[rev-vdW-DF2] adsorbed cyclic C(CHC)CHCHCHCH on the RuAl(110) surface exposing both Al and Ru: shortest C–Ru bond length between adsorbate and surface = 1.91 Å, shortest C–Al bond length between adsorbate and surface = 2.37 Å, maximum C-C bond length within the adsorbate = 1.49 Å